{"formula": "NiIn3", "sg": "P4/nmm", "case": "(001) surface, no spin", "xc": "RPBE", "work function [eV]": 3.64}
{"formula": "VMoC", "sg": "P21/c", "xc": "r²SCAN", "net moment [μB/atom]": 0.00}